Calculated properties

Calculations on ordered PbZnSe0.5Te0.75S0.75 in Pm, No. 6 with PBEsol (remark: doubtful: the result may have an error that comes from the set-up or the analysis) yield a first-shell ⟨d⟩ at the Zn site of 2.847 angstrom.